DFT results

rev-vdW-DF2 gives the reaction MoH2Cp2* → MoH2(Cp)* + (Cp)* on Mo(110) precovered with 11.4 H per nm² (1.75 nm² of surface per periodic cell) a Mo-C bond length in the transition state (breaking bond) of 2.78 Å, a ν_imag of the transition state (magnitude, slab frozen) of 39 1/cm, a q_Bader(ads) at the TS of -1.34 e and a ZPE correction to Ea,fwd of 0.01 eV.